Computed values

crystal  theory  remark  result
amorphous FeCoB (atomic ratio Fe:Co:B = 56:24:20)  r2SCAN  a learned potential made the glass  harmonic vibrational heat capacity per unit mass at 500 K 0.495 kJ/(kg K); harmonic vibrational heat capacity per unit mass at 600 K 0.503 kJ/(kg K)
amorphous BN:H (60 at.% B, 33 at.% N and 7 at.% H, mass density 2.142 g cm⁻³)  r2SCAN+rVV10  a learned potential made the glass  Young's modulus (Y) 196.557 GPa; mean coordination number ⟨r⟩ 3.794; mean bond length 1.591 Å; formation energy E_f -0.549 eV per atom; p 0.689 GPa
amorphous In–Zn–Sn–O (34.9 at.% In, 2.8 at.% Zn, 2.4 at.% Sn and 59.9 at.% O)  r2SCAN+rVV10  a learned potential made the glass  material density 6.716 g/cm^3; Young's modulus (Y) 105.844 GPa; mean cationic coordination number ⟨CN⟩ 5.599; mean bond length 2.145 Å; formation energy E_f -1.759 eV per atom
amorphous Zr–Hf–Y–O (23.3 at.% Zr, 5.5 at.% Hf, 5.5 at.% Y and 65.8 at.% O)  r2SCAN+rVV10  a learned potential made the glass; this method failed its lab check; its conductivities tend to be low  AF thermal conductivity at 300 K 0.991 W/mK; thermal diffusivity κ/(ρc) at 300 K 0.395 mm²/s